DFT results

Calculations on orthorhombic Al3 Cd1 Sb5 (space group P222₁) with r2SCAN+rVV10 yield a heat of formation of -0.11 eV per atom.